compound & system & theory & remark & shortest bond from adsorbate C to surface La [Å] & largest change in C-O bond length on adsorption [Å] \\
\hline
CO adsorbed on fluorinated hexagonal La2O3(0001) with 15.0 F per nm² & coverage 0.83 per nm², intact & r2SCAN+rVV10 & one of several forms of this termination; the surface is metastable, as it has a lower form & 2.96 & -0.004 \\